Q: What does DFT (r2SCAN) give for the (10-11) surface plane of Ni3Ge2 (space group R-3m) (8.3 Å thin film)?
A: The density of states within about 0.2 eV of the Fermi level is 0.618 states/eV per atom.

Q: What does DFT (r2SCAN) give for As incorporated on the Sn sublattice (next to 6 Nb and 6 Sn) in Nb3TiC2Sn2 (space group P3m1) (1 in every 8 substituted)?
A: The substitution energy is -0.38 eV.

Q: What does PET-MAD-S 1.6 (machine-learned potential) give for Sr3CaSc2Ag8Ge6 (space group Fmm2)?
A: The formation energy is -0.36 eV per atom.

Q: What does DFT (PBEsol) give for a neutral O monovacancy (next to 2 Hf and 1 W) in HfWO5 (space group C2/m) (28-atom cell, μi = μi(pure element))?
A: The formation energy is 5.30 eV.

Q: What does rev-vdW-DF2 give for Sb incorporated on the Se sublattice (site 4 of 4) in ordered W0.75Mo0.25Se2 (space group P-6m2) (1 in every 24 substituted)?
A: The substitution energy is 2.16 eV.

Task: estimate the DFT (r2SCAN) result for TiNbAl6 (space group C2/m).
Answer: lattice constant a 9.397 Å, lattice constant b 3.822 Å, lattice constant c 7.649 Å, density 4.008 g/cm³, mean distance to the nearest neighbour 2.699 Å and β of the conventional cell 114.1 °

Q: What does DFT (PBEsol) give for Al incorporated on the Zn sublattice in La2Zn2AsSbO2 (space group P4mm) (1 in every 8 substituted) (remark: doubtful)?
A: The substitution energy is 0.34 eV.

Q: What does DFT (PBEsol) give for Sb substituting for Cu in delafossite CuAlO2 (space group R-3m) (1 in 13)?
A: The net spin moment of the cell is 2 μB and the largest spin moment on one atom is 0.181 μB.

Task: estimate the HISS result for the (11-20) surface plane of RuRhCoAl (space group P3m1) (8.2 Å thin film) (remark: doubtful).
Answer: work function 4.49 eV

Task: estimate the DFT (r2SCAN) result for Pd3Ni (space group P63/mmc).
Answer: volume 14.1 Å³ per atom

Q: What does DFT (PBEsol) give for Zn incorporated on the Cu sublattice in CuSbTe (space group Pnma) (1 in every 8 substituted) (remark: doubtful: it includes the strain energy of another functional's geometry)?
A: The substitution energy is -0.08 eV.

Task: estimate the hybrid DFT (HSE06) result for Sn incorporated on the Sb sublattice (site 2 of 2) in B6P3AsSb2 (space group Cm) (1 in every 12 substituted).
Answer: calculated widest gap near the Fermi level 0.855 eV and calculated gap between filled and empty levels 0.000 eV

Q: What does r2SCAN+D4 give for Sb substituting for Te (site 4 of 6) in Cd6HgSeTe6 (space group R3m) (1 in 18)?
A: The calculated gap between filled and empty levels is 0.000 eV.

Q: What does hybrid DFT (HSE06) give for a neutral O monovacancy (site 1 of 4) in ScInGe2O7 (space group C2) (calculated in a cell of 33 atoms)?
A: The calculated widest gap near the Fermi level is 3.527 eV and the calculated gap between filled and empty levels is 3.527 eV.

Q: What does hybrid DFT (HSE06) give for the (110) surface of TaCu2Zn3 (space group P4/mmm) (6.0 Å film)?
A: The work function is 4.38 eV.

Q: What does DFT (r2SCAN) give for a neutral Tl-on-Ba antisite in Ba2TlNbO6 (space group R-3) (30-atom cell)?
A: The mean outward shift of the defect site's first shell of neighbours is 0.023 Å and the largest shift of a host atom is 0.294 Å.